Calculated properties

Task: estimate the optB88-vdW//r²SCAN+rVV10 result for the reaction MoCl5 → MoCl4* + Cl* on bare noncrystalline Al2O3 (1.11 nm² supercell) (remark: not checked against measurements; one patch of a glass that a learned potential made).
Answer: reaction energy from the separated reactants to the adsorbed products -3.08 eV

Task: estimate the LAK on r²SCAN geometries result for an In atom (bonded to 6 O at 2.09 to 2.32 Å) in amorphous In-Ga-Zn oxide (In:Ga:Zn = 5:1:6) (defect-free, quenched sample 1) (remark: such values missed their lab check, which had only other elements; a learned potential made the glass).
Answer: ¹¹⁵In quadrupolar coupling constant C_Q 183 MHz

Q: What does scalar-relativistic PBE0 give for the isolated neutral Ca–As diatomic system (lowest state found, head-on (180° c.m. scattering), c.m. energies) (remark: not checked against measurements)?
A: The distance of closest approach at 1 eV is 2.001 Å, the distance of closest approach at 3 eV is 1.848 Å, the distance of closest approach at 10 eV is 1.594 Å, the distance of closest approach at 30 eV is 1.318 Å, the distance of closest approach at 100 eV is 1.030 Å and the distance of closest approach at 300 eV is 0.767 Å.

Task: estimate the ωB97M-V//ωB97X-D3(BJ) result for the electron-impact fragmentation of InH3(C2H4) gas into the cation InH2(C2H4)⁺ and the atomic anion H⁻ (remark: not checked against measurements).
Answer: 0 K thermochemical limit for the reaction 8.35 eV